Simulation summary

Calculations on CuMnFeTe₃ (space group Imm2) with r²SCAN yield a volume of 27.9 Å³ per atom.

With r²SCAN, we obtain for Cs₂CuAgC₄ (space group I4/mmm) a volume of 29.3 Å³ per atom.